DFT results

Calculations on an In atom (bonded to 5 O at 2.10 to 2.19 Å) in a-InGaZnO4 (low density, 5.24 g/cc) (defect-free quenched configuration #8) with LAK on r2SCAN geometries (remark: such values missed their lab check, which had only other elements; a learned potential made the glass) yield a ¹¹⁵In quadrupole coupling C_Q (eQV_zz/h) of 332 MHz.
With LAK on r2SCAN geometries, we obtain for an In atom (with a share of the trapped electrons; neighbours O at 2.09, 2.27 and 2.37 Å; nearest metal Zn at 2.74 Å; 2.63 Å from the defect) at interstitial H (charge -1; as a hydroxyl; nearest metals Zn at 2.5 Å, Zn at 2.5 Å, In at 2.6 Å, In at 2.9 Å and In at 3.0 Å) in amorphous phase of In-Ga-Zn-O with 4:2:3 cation stoichiometry (remark: such values missed their lab check, which had only other elements; a learned potential made the glass; it may ionize in a larger cell; metals trap two of the electrons, and in HSE06 such forms are almost never as stable as charge +1) a ¹¹⁵In quadrupole coupling C_Q (eQV_zz/h) of -429 MHz and an asymmetry parameter η of the electric field gradient tensor of 0.35.
With LAK on r2SCAN geometries, we obtain for an In atom (bonded to 5 O; 3.50 Å from the defect) at interstitial H (charge -1; as H on metal; nearest metals In at 1.8 Å, Zn at 1.8 Å, In at 2.8 Å, Zn at 2.8 Å and Zn at 3.0 Å) in amorphous phase of In-Ga-Zn-O with 3:1:2 cation stoichiometry (remark: such values missed their lab check, which had only other elements; a learned potential made the glass; usually not the lowest form at this charge; includes a lasting rearrangement of the glass) a ¹¹⁵In quadrupole coupling C_Q (eQV_zz/h) of 291 MHz.
With HSE06 on r2SCAN geometries, we obtain for an In atom (bonded to 6 O; 3.80 Å from the defect) at an O vacancy (charge +2; the missing O was bonded to 4 In; nearest metals In at 2.0 Å, In at 2.1 Å, In at 2.3 Å, In at 2.6 Å and In at 3.4 Å) in amorphous indium-zinc oxide (2:1 In:Zn) (remark: such values missed their lab check, which had only other elements; a learned potential made the glass) a ¹¹⁵In quadrupole coupling C_Q (eQV_zz/h) of -256 MHz.
With HSE06 on r2SCAN geometries, we obtain for an In atom (with a share of the trapped electrons; neighbours O at 2.20, 2.22, 2.23, 2.41 and 2.61 Å; nearest metal Ga at 2.82 Å; 6.3 Å from the defect) at an O vacancy holding one H (charge -1; as H on metal; the missing O was bonded to 3 In and 1 Ga; nearest metals Ga at 2.0 Å, In at 2.3 Å, In at 2.3 Å, In at 2.8 Å and Zn at 3.5 Å) in amorphous In-Ga-Zn oxide (In:Ga:Zn = 3:2:1) (remark: such values missed their lab check, which had only other elements; a learned potential made the glass; it may ionize in a larger cell; metals trap two of the electrons, and in HSE06 such forms are almost never as stable as charge +1; includes a lasting rearrangement of the glass) a ¹¹⁵In quadrupole coupling C_Q (eQV_zz/h) of 243 MHz and an asymmetry parameter η of the electric field gradient tensor of 0.83.
With LAK on r2SCAN geometries, we obtain for an In atom (bonded to 5 O; to 6 O without the defect; 2.37 Å from the defect) at an O vacancy (charge +2; the missing O was bonded to 4 In; nearest metals In at 2.3 Å, In at 2.4 Å, In at 2.5 Å, In at 2.6 Å and In at 3.6 Å) in amorphous phase of In-Ga-Zn-O with 3:1:1 cation stoichiometry (remark: such values missed their lab check, which had only other elements; a learned potential made the glass) a ¹¹⁵In quadrupole coupling C_Q (eQV_zz/h) of -333 MHz.
Calculations on an In atom (bonded to 5 O and 1 H; to 6 O without the defect; 2.07 Å from the defect) at an O vacancy holding two H (charge 0; as two H on metals; the missing O was bonded to 4 In; nearest metals In at 2.0 Å, In at 2.2 Å, In at 2.3 Å, In at 2.6 Å and In at 3.7 Å) in amorphous In2O3 (a-In2O3) with LAK on r2SCAN geometries (remark: such values missed their lab check, which had only other elements; a learned potential made the glass) yield a ¹¹⁵In quadrupole coupling C_Q (eQV_zz/h) of 348 MHz.
Calculations on an In atom (bonded to 5 O; 3.47 Å from the defect) at interstitial H (charge +1; as a hydroxyl; nearest metals In at 2.7 Å, Ga at 2.9 Å, In at 2.9 Å, Ga at 3.2 Å and Ga at 3.3 Å) in amorphous phase of In-Ga-Zn-O with 1:2:1 cation stoichiometry with LAK on r2SCAN geometries (remark: such values missed their lab check, which had only other elements; a learned potential made the glass; includes a lasting rearrangement of the glass) yield a ¹¹⁵In quadrupole coupling C_Q (eQV_zz/h) of 220 MHz.